Relaxed structures from a DFT study of the fcc Al(111) / 7 atomic planes of N-terminated rock-salt TaN(111) / fcc Al(111) junction

They can include metastable forms and reference structures, such as a clean host or a free molecule. Learned potentials proposed many of the starting structures, and made any amorphous part.

The stack (Al160N52Ta39), relaxed in r2SCAN under constraints:
251
Lattice="11.2688 0 0 -5.6344 9.7591 0 0 0 43" pbc="T T F"
Al 1.503 0.325 5.045
Al 4.32 0.325 5.045
Al 7.137 0.325 5.045
Al 9.954 0.325 5.045
Al 0.094 2.765 5.045
Al 2.911 2.765 5.045
Al 5.728 2.765 5.045
Al 8.546 2.765 5.045
Al -1.315 5.205 5.045
Al 1.503 5.205 5.045
Al 4.32 5.205 5.045
Al 7.137 5.205 5.045
Al -2.723 7.645 5.045
Al 0.094 7.645 5.045
Al 2.911 7.645 5.045
Al 5.728 7.645 5.045
Al 1.503 1.952 7.356
Al 4.32 1.952 7.356
Al 7.137 1.952 7.356
Al 9.954 1.952 7.356
Al 0.094 4.392 7.356
Al 2.911 4.392 7.356
Al 5.728 4.392 7.356
Al 8.546 4.392 7.356
Al -1.315 6.831 7.356
Al 1.503 6.831 7.356
Al 4.32 6.831 7.356
Al 7.137 6.831 7.356
Al -2.723 9.271 7.356
Al 0.094 9.271 7.356
Al 2.911 9.271 7.356
Al 5.728 9.271 7.356
Al 2.916 1.136 9.681
Al 5.731 1.137 9.68
Al 8.544 1.137 9.668
Al 0.106 1.151 9.669
Al -1.298 3.581 9.671
Al 1.527 3.581 9.672
Al 4.329 3.572 9.676
Al 7.137 3.577 9.667
Al -2.709 6.029 9.674
Al 0.11 6.017 9.68
Al 2.918 6.028 9.674
Al 5.73 6.031 9.666
Al -4.133 8.472 9.669
Al -1.311 8.454 9.677
Al 1.502 8.462 9.68
Al 4.314 8.478 9.669
Al 4.325 0.336 12.01
Al 1.508 0.354 12.018
Al 7.183 0.358 12.025
Al 9.987 0.351 12.009
Al 2.927 2.743 12.038
Al 5.753 2.746 12.048
Al 0.134 2.792 11.997
Al 8.57 2.79 12.005
Al -1.329 5.224 12.01
Al 1.507 5.204 12.017
Al 4.343 5.178 11.984
Al 7.143 5.205 11.995
Al 0.093 7.649 12.008
Al 2.922 7.636 12.005
Al -2.753 7.664 11.995
Al 5.721 7.659 11.974
Al -1.191 2.185 14.281
Al 3.04 4.271 14.299
Al 0.106 4.579 14.348
Al 4.224 6.709 14.272
Al 1.505 6.841 14.318
Al 6.939 6.803 14.277
Al -1.449 6.927 14.277
Al -2.859 9.244 14.309
Al 0.19 9.188 14.264
Al 3 9.267 14.297
Al 5.662 9.38 14.342
Al 4.535 1.8 14.404
Al 7.363 1.943 14.364
Al 1.587 2.018 14.43
Al 5.81 4.268 14.37
Al 8.534 4.522 14.399
Ta 4.734 7.91 16.633
Ta -1.282 9.324 16.61
Ta 9.425 1.16 16.743
Ta 2.721 5.704 16.678
Ta -0.379 6.262 16.731
Ta 1.679 8.617 16.675
Ta 1.298 0.325 16.761
Ta 3.463 2.665 16.77
Ta 0.391 3.352 16.766
Ta -3.48 6.842 16.872
Ta 6.482 2.006 16.952
N -1.742 7.563 17.442
N 6.047 0.199 17.507
N 3.071 0.863 17.495
N -0.06 1.563 17.537
N 2.104 3.933 17.499
N 1.313 6.848 17.523
N -4.7 8.245 17.461
N 3.463 9.133 17.5
N 8.23 2.406 17.73
N 5.125 3.208 17.701
N -0.918 4.588 17.722
N 4.397 6.161 17.654
N 7.358 5.249 17.893
Ta 5.475 4.966 18.735
Ta 8.791 4.108 18.803
N 1.734 1.964 20.1
N 4.025 4.327 20.131
N -3.032 8.73 20.135
N 5.181 9.479 20.147
N -1.465 2.855 20.193
N 6.907 3.65 20.232
N 6.017 6.37 20.199
N 4.778 1.167 20.304
N -0.008 7.953 20.27
N 7.701 0.415 20.401
N 0.716 4.97 20.391
N -2.187 5.534 20.368
N 2.981 7.223 20.398
Ta -0.118 1.597 20.918
Ta 2.181 3.779 20.931
Ta 2.946 0.745 21.027
Ta -1.778 7.477 20.991
Ta 6.453 8.147 20.972
Ta 5.197 2.847 21.142
Ta 1.317 6.662 21.213
Ta 3.608 9.017 21.187
Ta 0.41 9.626 21.262
Ta 8.217 2.088 21.395
Ta 4.293 6.084 21.484
Ta 7.314 5.213 21.645
Ta -0.917 4.538 21.702
N 9.616 1.007 22.18
N 4.856 7.792 22.242
N 3.385 2.57 22.278
N 0.471 3.043 22.293
N -3.544 7.105 22.316
N 1.423 0.267 22.363
N 6.45 1.893 22.428
N 2.607 5.288 22.351
N -1.424 8.985 22.43
N -0.497 6.267 22.524
N 8.581 3.855 22.599
N 5.516 4.633 22.583
N 1.425 8.369 22.569
Ta 1.403 1.882 23.754
Ta 3.848 4.188 23.787
Ta -3.13 8.579 23.782
Ta 6.82 3.478 23.897
Ta 0.076 7.776 23.87
N 2.831 0.648 24.677
N 2.073 3.552 24.725
N -0.146 1.417 24.804
N -1.863 7.455 24.811
N 5.026 2.853 24.852
N 7.224 5.179 24.909
N 4.222 5.788 24.918
N 1.2 6.556 24.932
N 6.476 8.176 24.884
N 7.992 2.107 25.03
N 3.322 8.872 25.046
N 0.212 9.587 24.999
N -0.97 4.457 25.19
Ta 4.485 1.143 25.499
Ta 9.766 2.597 25.698
Ta 0.929 4.737 25.725
Ta -2.335 5.805 25.7
Ta 5.098 9.384 25.731
Ta 7.589 0.338 25.762
Ta 5.918 6.494 25.769
Ta 2.97 7.036 25.798
Al 9.924 1.09 28.042
Al 2.916 3.522 28.047
Al 1.527 1 28.113
Al 0.16 3.46 28.13
Al 8.581 3.591 28.148
Al 1.633 6.003 28.146
Al 4.395 5.978 28.125
Al 7.3 5.997 28.14
Al 5.811 8.338 28.139
Al 4.298 1.131 28.23
Al 5.72 3.578 28.179
Al -1.131 6.036 28.216
Al -2.59 8.412 28.151
Al 0.169 8.494 28.187
Al 2.944 8.491 28.201
Al 7.088 1.193 28.297
Al 2.967 5.17 30.44
Al 4.402 7.608 30.447
Al 0.146 0.296 30.456
Al 2.959 0.303 30.508
Al 5.771 0.302 30.529
Al 8.623 0.316 30.477
Al -1.261 2.74 30.453
Al 1.564 2.732 30.453
Al 4.366 2.737 30.499
Al 7.203 2.767 30.529
Al -2.643 5.184 30.471
Al 0.171 5.159 30.5
Al 5.804 5.192 30.484
Al -4.047 7.614 30.462
Al -1.245 7.624 30.519
Al 1.564 7.617 30.497
Al 0.156 1.93 32.8
Al 2.979 1.936 32.828
Al 5.802 1.935 32.837
Al 8.626 1.935 32.812
Al -1.241 4.37 32.807
Al 1.584 4.366 32.807
Al 4.388 4.379 32.811
Al 7.216 4.389 32.825
Al -2.661 6.803 32.807
Al 0.172 6.797 32.827
Al 2.989 6.806 32.807
Al 5.801 6.815 32.808
Al -4.076 9.243 32.809
Al -1.242 9.25 32.846
Al 1.582 9.246 32.809
Al 4.387 9.247 32.81
Al 1.58 1.123 35.137
Al 4.397 1.123 35.137
Al 7.214 1.123 35.137
Al 10.032 1.123 35.137
Al 0.171 3.563 35.137
Al 2.989 3.563 35.137
Al 5.806 3.563 35.137
Al 8.623 3.563 35.137
Al -1.237 6.003 35.137
Al 1.58 6.003 35.137
Al 4.397 6.003 35.137
Al 7.214 6.003 35.137
Al -2.646 8.442 35.137
Al 0.171 8.442 35.137
Al 2.989 8.442 35.137
Al 5.806 8.442 35.137
Al 0.171 0.31 37.448
Al 2.989 0.31 37.448
Al 5.806 0.31 37.448
Al 8.623 0.31 37.448
Al -1.237 2.75 37.448
Al 1.58 2.75 37.448
Al 4.397 2.75 37.448
Al 7.214 2.75 37.448
Al -2.646 5.189 37.448
Al 0.171 5.189 37.448
Al 2.989 5.189 37.448
Al 5.806 5.189 37.448
Al -4.054 7.629 37.448
Al -1.237 7.629 37.448
Al 1.58 7.629 37.448
Al 4.397 7.629 37.448

The stack (Al154N52Ta39), relaxed in r2SCAN under constraints:
245
Lattice="11.2688 0 0 -5.6344 9.7591 0 0 0 43" pbc="T T F"
Al 0 1.627 6.098
Al 2.817 1.627 6.098
Al 5.634 1.627 6.098
Al 8.452 1.627 6.098
Al -1.409 4.066 6.098
Al 1.409 4.066 6.098
Al 4.226 4.066 6.098
Al 7.043 4.066 6.098
Al -2.817 6.506 6.098
Al 0 6.506 6.098
Al 2.817 6.506 6.098
Al 5.634 6.506 6.098
Al -4.226 8.946 6.098
Al -1.409 8.946 6.098
Al 1.409 8.946 6.098
Al 4.226 8.946 6.098
Al 1.409 0.813 8.409
Al 4.226 0.813 8.409
Al 7.043 0.813 8.409
Al 9.86 0.813 8.409
Al 0 3.253 8.409
Al 2.817 3.253 8.409
Al 5.634 3.253 8.409
Al 8.452 3.253 8.409
Al -1.409 5.693 8.409
Al 1.409 5.693 8.409
Al 4.226 5.693 8.409
Al 7.043 5.693 8.409
Al -2.817 8.133 8.409
Al 0 8.133 8.409
Al 2.817 8.133 8.409
Al 5.634 8.133 8.409
Al 0.044 0.013 10.634
Al 9.819 2.459 10.639
Al 2.818 9.749 10.644
Al 2.835 0.018 10.703
Al 5.633 0.01 10.711
Al 7.018 2.423 10.727
Al 1.407 2.479 10.669
Al 4.239 2.45 10.73
Al -2.833 4.909 10.707
Al -0.018 4.891 10.683
Al 2.814 4.89 10.713
Al 5.637 4.878 10.715
Al -4.195 7.338 10.724
Al -1.412 7.332 10.716
Al 1.413 7.31 10.678
Al 4.248 7.31 10.678
Al -0.065 1.684 12.834
Al 8.461 1.524 12.945
Al 1.5 8.885 12.947
Al 4.349 8.96 12.854
Al 2.777 1.709 12.983
Al 6.996 3.992 13.027
Al -1.511 4.055 12.958
Al 1.336 4.1 13.038
Al -0.011 6.481 13.042
Al 2.881 6.511 13.024
Al 5.723 6.517 13.031
Al -4.141 9.051 13.048
Al 4.199 4.094 13.077
Al -1.377 8.952 13.097
Al 5.65 1.549 13.164
Al -2.804 6.553 13.154
Al 0.944 1.257 15.182
Al 8.361 2.85 15.191
Al 3.318 8.477 15.181
Al 3.644 0.756 15.341
Al 5.442 3.114 15.329
Al -0.376 4.356 15.3
Al 7.316 5.404 15.338
Al 4.434 5.855 15.324
Al -1.365 7.338 15.322
Al 6.223 8.125 15.333
Al 0.578 9.481 15.33
Al 2.565 3.553 15.356
Al 1.434 6.528 15.392
Ta 9.809 0.944 16.66
N 0.419 1.391 17.062
N 8.389 2.263 17.066
N 3.64 8.872 17.105
N 3.303 0.648 17.19
N 5.466 2.891 17.19
N 2.391 3.605 17.234
N -0.607 4.369 17.158
N 7.562 5.176 17.192
N 4.545 5.905 17.211
N -1.499 7.406 17.183
N -4.549 8.151 17.157
N 0.699 9.639 17.189
N 1.51 6.617 17.273
Ta 2.857 5.347 18.144
Ta 6.719 1.589 18.222
Ta -3.205 6.864 18.17
Ta 1.592 0.075 18.267
Ta 8.964 3.969 18.319
Ta 3.803 2.389 18.376
Ta 0.576 3.125 18.386
Ta 5.782 4.64 18.435
Ta -0.287 6.103 18.435
Ta 4.936 7.71 18.421
Ta 2.06 8.397 18.358
Ta -1.106 9.169 18.38
N -1.102 2.45 19.41
N 5.499 9.451 19.499
N 7.966 0.349 19.621
N 5.22 1.085 19.573
N 1.921 1.89 19.593
N 7.213 3.389 19.587
N 3.868 4.152 19.594
N 1.144 4.878 19.592
N -2.161 5.69 19.615
N 6.405 6.461 19.567
N 3.146 6.999 19.605
N 0.358 7.922 19.585
N -2.955 8.571 19.57
Ta 3.379 0.632 20.636
Ta -0.771 4.352 20.621
Ta -1.496 7.459 20.624
Ta 8.591 2.071 20.674
Ta 5.362 2.97 20.667
Ta 4.605 5.845 20.651
Ta 3.782 8.855 20.657
Ta 0.144 1.322 20.805
Ta 2.258 3.599 21.041
Ta 7.52 5.131 21.041
Ta 1.434 6.579 21.023
Ta -4.664 8.17 20.98
Ta 0.631 9.599 21.043
N 1.63 0.128 22.03
N 6.718 1.709 22.009
N 3.711 2.337 22.042
N 2.091 8.366 22.029
N 9.669 0.849 22.079
N 0.391 3.126 22.053
N 8.918 3.781 22.074
N 5.646 4.573 22.087
N 2.904 5.436 22.071
N -0.381 6.063 22.067
N -3.19 6.973 22.068
N 4.8 7.514 22.081
N -1.293 9.037 22.118
Ta 1.843 1.854 23.226
Ta 6.264 6.336 23.218
Ta 0.231 7.896 23.231
Ta 5.393 9.344 23.184
Ta 7.875 0.3 23.343
Ta 4.923 1.084 23.253
Ta 7.066 3.371 23.258
Ta 1.104 4.795 23.267
Ta -2.04 5.597 23.312
Ta 3.989 4.137 23.4
Ta 3.137 7.15 23.44
Ta -1.1 2.713 23.48
Ta -2.851 8.533 23.522
N 3.199 0.565 24.43
N 0.143 1.343 24.375
N 8.396 2.126 24.405
N 5.357 2.865 24.413
N 7.537 5.109 24.448
N -4.65 8.119 24.431
N 2.365 3.533 24.493
N -0.681 4.376 24.513
N 4.472 5.855 24.453
N 1.476 6.602 24.465
N -1.556 7.338 24.479
N 3.613 8.878 24.45
N 0.587 9.663 24.472
Al 0.12 1.28 26.245
Al 2.995 0.345 26.298
Al 8.49 2.356 26.279
Al 5.506 2.85 26.273
Al 2.455 3.164 26.332
Al -0.252 4.357 26.346
Al 7.424 5.234 26.302
Al 4.489 5.741 26.314
Al 1.524 6.809 26.324
Al -1.344 7.222 26.33
Al 6.285 8.135 26.291
Al 3.49 9.228 26.303
Al 0.428 9.597 26.331
Al 5.852 1.384 28.544
Al 7.224 3.74 28.516
Al 4.362 3.884 28.479
Al 0.127 6.235 28.545
Al -2.62 6.26 28.5
Al 3.027 6.268 28.526
Al 5.923 6.297 28.531
Al 1.68 8.653 28.521
Al -1.202 8.793 28.513
Al -1.321 3.74 28.64
Al -3.926 8.794 28.618
Al 8.698 1.255 28.663
Al 3.022 1.508 28.671
Al 1.503 3.883 28.671
Al 4.552 8.661 28.651
Al 0.223 1.406 28.853
Al 4.457 0.589 30.896
Al 7.246 0.554 30.898
Al 5.832 3.02 30.895
Al 8.631 3.002 30.936
Al 3.037 3.053 30.933
Al -1.227 5.463 30.888
Al 1.616 5.477 30.908
Al 4.439 5.455 30.893
Al 7.254 5.452 30.895
Al -2.589 7.899 30.881
Al 0.21 7.897 30.869
Al 3.03 7.873 30.894
Al 5.876 7.882 30.93
Al 10.062 0.548 30.98
Al 1.658 0.582 30.973
Al 0.184 3.05 30.978
Al -1.197 2.207 33.2
Al 1.62 2.207 33.2
Al 4.437 2.207 33.2
Al 7.255 2.207 33.2
Al -2.606 4.647 33.2
Al 0.212 4.647 33.2
Al 3.029 4.647 33.2
Al 5.846 4.647 33.2
Al -4.014 7.087 33.2
Al -1.197 7.087 33.2
Al 1.62 7.087 33.2
Al 4.437 7.087 33.2
Al -5.423 9.527 33.2
Al -2.606 9.527 33.2
Al 0.212 9.527 33.2
Al 3.029 9.527 33.2
Al 0.212 1.394 35.511
Al 3.029 1.394 35.511
Al 5.846 1.394 35.511
Al 8.663 1.394 35.511
Al -1.197 3.834 35.511
Al 1.62 3.834 35.511
Al 4.437 3.834 35.511
Al 7.255 3.834 35.511
Al -2.606 6.274 35.511
Al 0.212 6.274 35.511
Al 3.029 6.274 35.511
Al 5.846 6.274 35.511
Al -4.014 8.713 35.511
Al -1.197 8.713 35.511
Al 1.62 8.713 35.511
Al 4.437 8.713 35.511

The stack (Al154N52Ta39), relaxed in r2SCAN under constraints:
245
Lattice="11.2688 0 0 -5.6344 9.7591 0 0 0 43" pbc="T T F"
Al 0 1.627 6.5
Al 2.817 1.627 6.5
Al 5.634 1.627 6.5
Al 8.452 1.627 6.5
Al -1.409 4.066 6.5
Al 1.409 4.066 6.5
Al 4.226 4.066 6.5
Al 7.043 4.066 6.5
Al -2.817 6.506 6.5
Al 0 6.506 6.5
Al 2.817 6.506 6.5
Al 5.634 6.506 6.5
Al -4.226 8.946 6.5
Al -1.409 8.946 6.5
Al 1.409 8.946 6.5
Al 4.226 8.946 6.5
Al 1.409 0.813 8.811
Al 4.226 0.813 8.811
Al 7.043 0.813 8.811
Al 9.86 0.813 8.811
Al 0 3.253 8.811
Al 2.817 3.253 8.811
Al 5.634 3.253 8.811
Al 8.452 3.253 8.811
Al -1.409 5.693 8.811
Al 1.409 5.693 8.811
Al 4.226 5.693 8.811
Al 7.043 5.693 8.811
Al -2.817 8.133 8.811
Al 0 8.133 8.811
Al 2.817 8.133 8.811
Al 5.634 8.133 8.811
Al 0.018 0.002 11.043
Al 2.829 0.024 11.077
Al 5.634 0.003 11.097
Al 7.026 2.424 11.119
Al 1.391 2.476 11.069
Al 4.219 2.461 11.115
Al 9.814 2.455 11.073
Al -2.815 4.896 11.145
Al -0.02 4.889 11.108
Al 2.808 4.89 11.122
Al 5.642 4.874 11.117
Al -4.188 7.325 11.107
Al -1.409 7.323 11.111
Al 1.414 7.305 11.08
Al 4.239 7.29 11.069
Al 2.815 9.739 11.063
Al -0.092 1.661 13.254
Al 4.332 8.88 13.264
Al 8.427 1.483 13.393
Al 2.732 1.739 13.378
Al 5.768 6.527 13.405
Al 1.464 8.861 13.385
Al -1.404 9.035 13.415
Al -4.162 9.064 13.356
Al 5.603 1.624 13.462
Al -1.516 4.024 13.478
Al 7.031 4.005 13.459
Al 1.316 4.103 13.453
Al 4.21 4.115 13.476
Al 0.004 6.512 13.466
Al 2.89 6.492 13.453
Al -2.757 6.606 13.591
Al 6.447 0.228 15.706
Al 3.679 0.872 15.679
Al 0.773 1.37 15.68
Al 8.486 2.733 15.686
Al 5.538 3.217 15.688
Al 2.61 3.627 15.734
Al -0.266 4.792 15.656
Al 7.425 5.446 15.727
Al 4.502 6.034 15.688
Al 1.607 7.145 15.712
Al -1.227 7.675 15.682
Al 6.39 8.225 15.728
Al 3.65 9.482 15.693
N 3.385 0.905 17.529
N 0.398 1.615 17.508
N 8.563 2.423 17.537
N -0.485 4.73 17.489
N -1.394 7.686 17.536
N -4.428 8.387 17.55
N 3.833 9.246 17.534
N 6.44 0.161 17.578
N 5.573 3.156 17.558
N 2.502 3.882 17.585
N 7.686 5.393 17.577
N 4.631 6.149 17.558
N 1.644 6.932 17.576
Ta 2.925 5.644 18.505
Ta -3.077 7.085 18.521
Ta 1.737 0.314 18.65
Ta 9.951 1.302 18.579
Ta 6.773 1.852 18.598
Ta 3.9 2.634 18.738
Ta 0.632 3.407 18.698
Ta -2.109 4.138 18.664
Ta 2.234 8.65 18.724
Ta -1.007 9.457 18.746
Ta 5.891 4.902 18.814
Ta -0.151 6.456 18.788
Ta 5.01 7.955 18.769
N 8.159 0.715 19.928
N 2.006 2.151 19.912
N 3.967 4.411 19.933
N 1.249 5.165 19.93
N -2.027 5.898 19.941
N 6.494 6.744 19.881
N 0.494 8.211 19.929
N -2.821 8.784 19.947
N 5.617 9.741 19.906
N 5.321 1.328 19.976
N 7.333 3.632 19.964
N 3.269 7.198 20
N -1.032 2.731 20.076
Ta -0.615 4.635 20.935
Ta 3.48 0.89 20.991
Ta 5.434 3.213 21.007
Ta -1.346 7.683 21.005
Ta 3.847 9.05 21.005
Ta 4.743 6.04 21.071
Ta 0.415 1.577 21.33
Ta 2.369 3.818 21.344
Ta 7.55 5.454 21.318
Ta -4.548 8.372 21.335
Ta 6.524 0.036 21.356
Ta 8.495 2.319 21.395
Ta 1.553 6.821 21.372
N 1.845 0.32 22.388
N 9.851 1.029 22.444
N 6.633 1.927 22.365
N 3.847 2.55 22.419
N 0.542 3.441 22.414
N -2.28 4.166 22.431
N 2.999 5.685 22.448
N -0.294 6.272 22.427
N -3.035 7.199 22.438
N -1.012 9.357 22.422
N 5.867 4.731 22.486
N 4.924 7.757 22.486
N 2.257 8.594 22.478
Ta 1.965 2.091 23.608
Ta 6.39 6.55 23.592
Ta 0.366 8.049 23.563
Ta 5.59 9.596 23.595
Ta 8 0.668 23.689
Ta 5.185 1.332 23.745
Ta -0.957 2.865 23.728
Ta 7.256 3.481 23.7
Ta 4.132 4.386 23.674
Ta 1.207 5.063 23.651
Ta -1.866 5.813 23.774
Ta -2.86 8.82 23.826
Ta 3.335 7.477 23.891
N 6.348 0.054 24.848
N 3.361 0.799 24.756
N 0.32 1.589 24.803
N 5.483 3.073 24.82
N 2.497 3.802 24.804
N 7.659 5.32 24.796
N 4.596 6.073 24.817
N 1.616 6.819 24.823
N -1.45 7.57 24.792
N 8.571 2.385 24.87
N -0.55 4.615 24.868
N -4.508 8.293 24.872
N 3.762 9.155 24.856
Al 3.364 0.692 26.637
Al 7.454 5.42 26.648
Al 0.528 1.537 26.652
Al 8.819 2.654 26.715
Al 5.523 3.078 26.684
Al 2.622 3.553 26.668
Al -0.178 4.529 26.711
Al 4.523 5.886 26.682
Al 1.575 6.934 26.691
Al -1.303 7.447 26.654
Al 6.311 8.257 26.698
Al 3.665 9.578 26.687
Al 0.512 9.702 26.696
Al 7.205 3.873 28.834
Al -2.623 6.441 28.833
Al 5.781 1.523 28.889
Al 4.349 4.012 28.928
Al 0.113 6.373 28.903
Al 3.005 6.375 28.91
Al 5.905 6.419 28.919
Al 1.668 8.774 28.888
Al -1.227 8.924 28.906
Al 8.614 1.406 29.017
Al -1.33 3.918 29.012
Al 1.466 3.984 29.023
Al 4.502 8.761 29.032
Al -3.955 8.955 28.996
Al 2.927 1.644 29.057
Al 0.109 1.52 29.215
Al -2.628 8.031 31.249
Al 0.177 8.031 31.24
Al 1.599 0.715 31.341
Al 4.41 0.724 31.271
Al 7.197 0.692 31.262
Al 10.001 0.676 31.348
Al 8.591 3.142 31.297
Al 0.143 3.176 31.344
Al 2.99 3.181 31.319
Al 5.803 3.15 31.265
Al -1.262 5.607 31.255
Al 1.574 5.605 31.273
Al 4.404 5.59 31.281
Al 7.222 5.581 31.258
Al 2.991 8.002 31.265
Al 5.841 8.016 31.299
Al -1.239 2.341 33.57
Al 1.578 2.341 33.57
Al 4.395 2.341 33.57
Al 7.213 2.341 33.57
Al -2.648 4.781 33.57
Al 0.17 4.781 33.57
Al 2.987 4.781 33.57
Al 5.804 4.781 33.57
Al -4.056 7.221 33.57
Al -1.239 7.221 33.57
Al 1.578 7.221 33.57
Al 4.395 7.221 33.57
Al -5.465 9.661 33.57
Al -2.648 9.661 33.57
Al 0.17 9.661 33.57
Al 2.987 9.661 33.57
Al 0.17 1.528 35.881
Al 2.987 1.528 35.881
Al 5.804 1.528 35.881
Al 8.621 1.528 35.881
Al -1.239 3.968 35.881
Al 1.578 3.968 35.881
Al 4.395 3.968 35.881
Al 7.213 3.968 35.881
Al -2.648 6.408 35.881
Al 0.17 6.408 35.881
Al 2.987 6.408 35.881
Al 5.804 6.408 35.881
Al -4.056 8.847 35.881
Al -1.239 8.847 35.881
Al 1.578 8.847 35.881
Al 4.395 8.847 35.881
